The (010) surface plane of orthorhombic ordered Ge0.5Si0.5O2 [Cmmm] (6.1 Å thick layer) was studied in PBE+D3(BJ) (remark: doubtful: it includes the strain energy of another functional's geometry), where its specific surface energy equals 1.08 J m⁻².

The (11-20) surface plane of hexagonal Ni2SbTe2 [P63/mmc] (7.8 Å thick layer) was studied in DFT-PBEsol (remark: doubtful: it includes the strain energy of another functional's geometry), where its specific surface energy equals 0.96 J m⁻².